Calculations on YZn₂Ge₂ (P-3m1) with vdW-DF2 yield a cell volume per atom of 23 Å³/atom.

Calculations on Sr2AsBr (R-3m) (+1.2% biaxial strain in the (0001) plane) with PBEsol yield a cell volume per atom of 32 Å³/atom.

Calculations on NaYRuH₆ (F-43m) (-2.4% biaxial strain in the (111) plane) with r2SCAN yield a cell volume per atom of 9 Å³/atom.

Calculations on BaSr (Pm-3m) with r2SCAN yield an electronic density of states near the Fermi level (within about 0.2 eV) of 1.449 states/eV per atom, a Fermi-surface average of vF of 2.696 10⁵ m/s, a VRH shear modulus G of 5.36 GPa, a modulus of elasticity (Hill average) of 13.58 GPa, a C11 of 12.73 GPa and a C12 of 8.27 GPa.